Compound & Case & Theory & Remark & Result \\
\hline
amorphous form of AlF$_3$ & reaction AlBr2* + F* → Al vacancy + AlFBr2(g) at a top Al atom (originally bonded to 5 F), 1.39 nm^2 surface supercell & RPBE//r2SCAN+rVV10 & not checked against measurements; one site of one small amorphous model & etch product desorption energy 1.90 eV \\
reduced-density amorphous InGaZnO$_4$ (ρ = 5.24 g cm⁻³) & O atom (neighbours Ga at 1.84 Å (which has 3 O), Ga at 1.85 Å (4 O), Zn at 2.13 Å (4 O); 3.32 Å from the defect) at an O vacancy (charge +1; the missing O was bonded to 2 Ga and 1 Zn; nearest metals Ga at 1.8 Å, Zn at 2.1 Å, Ga at 2.7 Å, Zn at 3.1 Å and Zn at 3.6 Å) & HSE06 on r2SCAN geometries & not checked against measurements; a learned potential made the glass; this form is never the stable one in HSE06 & Fermi contact coupling A$_{iso}$ of ¹⁷O -42.7 MHz; smallest-magnitude principal value of the ¹⁷O hyperfine tensor -32.3 MHz; ¹⁷O hyperfine principal value (intermediate in magnitude) -32.8 MHz; ¹⁷O hyperfine principal value (largest in magnitude) -62.9 MHz \\
alpha-quartz SiO$_2$ & Nb-on-Si substitution, total spin moment of 0 μB in the +1 charge state and 1 μB in the 0 charge state & DD-r2SCAN & such values missed their lab check & vertical emission energy for radiative electron capture at charge state +1 2.95 eV; vertical absorption energy for exciting an electron from the defect at charge 0 to the conduction band 6.01 eV; photon energy of vertical emission on hole capture at charge 0, if radiative 4.57 eV; vertical optical transition energy for hole ionization at q = +1 7.63 eV \\
reaction NS(g) → N(g) + S(g) & - & ωB97M-V//ωB97X-D3(BJ) & not checked against measurements & bond dissociation energy at 0 K 4.89 eV \\
an isolated pair of neutral Ag and Ta atoms & lowest electronic state found, relative to the separate atoms & scalar-relativistic r2SCAN & not checked against measurements & E$_{int}$ at R = 0.9 Å 397.9 eV; E$_{int}$ at R = 1 Å 242.5 eV \\
4H-SiC & C self-interstitial neighboring a P-on-Si substitution, at the h site of the Si sublattice in 4H, +1 charge state, total spin 1, near-Cs symmetry & r2SCAN on HSE06 geometries & - & total spin population on the C atoms 1.66 electrons; total spin population on the P atoms 0.09 electrons; total spin population on the Si atoms 0.26 electrons \\
the reaction CH3F* → CH3* + F* on Ni/Si-terminated NiSi(111) & - & RPBE//rev-vdW-DF2 & not checked against measurements & reaction energy with each species adsorbed separately -2.96 eV \\
Ca-substituted perovskite BaTiO$_3$ (7 Ca on Ba sites per 8 formula units) & one quasi-random cell, stress-free, space group Pm, pseudocubic axes a ≤ b ≤ c, single domain at 0 K and fixed strain & PBEsol & the same calculation in r2SCAN+rVV10 missed its lab check; seems to include a switch that may be irreversible; the cell is polar, so this may be a frozen ferroelectric's response & a-axis large-signal dielectric constant κ for a ±1 MV/cm field swing 278; ΔP$_a$ at E = 1 MV/cm 24.53 μC/cm²; ESD at 1 MV/cm along a 10.80 J/cm³ \\
rutile TiO2 with 2 Al for Ti and 1 O vacancy in 8 formula units & one quasi-random cell, stress-free, space group Cm & r2SCAN+rVV10 & not checked against measurements & ECN of Al 5.5; maximum aluminum offset with respect to its site in the ideal structure 0.35 Å; maximum oxygen offset with respect to its site in the ideal structure 0.16 Å \\
reaction SiF(NHSiH$_3$)$_3$ + H$_2$SO$_4$ → SiH$_3$(NH$_2$) + SiF(NHSiH$_3$)$_2$(OS(O)$_2$(OH)) in water & 1 M undissociated species in pure water, implicit solvent only & DLPNO-CCSD(T)/CBS//B3LYP-D4 plus ωB97M-V/SMD solvation & checked against only a few measurements & G(products) − G(reactants) at 25 °C -34.1 kJ/mol \\
otherwise Cl-covered Si(001)-2×1 & reaction Br* + H* → HBr(g) (recombinative desorption) at the two atoms of one dimer (Ge-Br and Ge-H), 2.36 nm² cell & r2SCAN+rVV10 & its k-points omit Γ, so the gap may be too wide & calculated E$_{gap}$ (thin slab, incl. surface states, before reaction) 1.85 eV; calculated HOMO–LUMO gap of the thin slab at the TS (including surface states) 1.68 eV; calculated band gap of the thin slab after the reaction step (surface states included, any gas-phase product removed) 1.22 eV \\
the gas-phase dissociation BCl2(NEt2) → BCl(NEt2) + Cl & - & r2SCAN-D4//ωB97X-D3(BJ) & not checked against measurements & bond dissociation energy at 0 K 5.02 eV \\
H–Si(111) (one H on each surface Si) & ordered monolayer of the alkyne C6H10 (Si-H* + R-C≡CH → Si-CH=CHR*, R = butyl) & optB88-vdW on rev-vdW-DF2 geometries & this kind of calculation missed its lab check & surface density that minimises the energy per adsorbed molecule (3.13, 3.91 and 5.21 compared) 3.91 molecules/nm² \\
aqueous cleavage of the Si-N bond of Si(NH2)2F-NHSiH3 (a cluster model of silicon nitride) by H2O2 (keeping its O-O bond) & 3 additional explicit water molecules, 1 M etchant, associative mechanism & LC-ωPBE-D3(BJ)/SMD//B3LYP-D4 & this method missed its lab check; in ωB97M-V/SMD it lies below a neighboring minimum, so is no barrier from that side & Gibbs free energy change at 25 °C from the separated reactants to the third transition state (2 H transfers) 37.1 kJ/mol; TS4 Gibbs energy ΔG referenced to the separate reactants at 25 °C (transfer of hydrogen) -17.5 kJ/mol; Gibbs energy of the sixth transition state relative to the separated reactants (H transfer, 25 °C) -19.1 kJ/mol \\
OH-terminated a-MoO$_3$ (4.1 OH/nm²) as a model for molybdenum native oxide & reaction O-H* + HfCpCl3 → O-Hf(C5H5)Cl2* + HCl (HfCpCl3 = trichloro(cyclopentadienyl)hafnium), 1.46 nm² supercell, gas pressure 10 Pa & transition-state theory on rev-vdW-DF2//r2SCAN+rVV10 & this method missed its lab check on sticking probabilities; one patch of a glass that a learned potential made & Arrhenius activation energy E$_a$ with the adsorbed state as initial state, T = 250 °C 0.47 eV; common logarithm of the forward reaction rate coefficient (per second, from the adsorbed state) at 250 °C 7.9; decadic logarithm of the reverse reaction rate constant, k in s⁻¹, at 250 °C 12.0; log10 of the reaction probability per impingement at T = 250 °C -3.0 \\
amorphous mixed oxide of indium, gallium and zinc in the atomic proportions 1:3:6 & O atom (bonded to 1 In, 1 Ga and 1 Zn; 3.93 Å from the defect) at an O vacancy holding one H (charge +1; as H on metal; the missing O was bonded to 1 Ga and 2 Zn; nearest metals Ga at 1.8 Å, Zn at 1.9 Å, Zn at 2.3 Å, Zn at 2.6 Å and Ga at 3.3 Å) & r²SCAN & such values missed their lab check; a learned potential made the glass & ¹⁷O C_Q 5.33 MHz; electric-field-gradient (EFG) asymmetry η 0.46 \\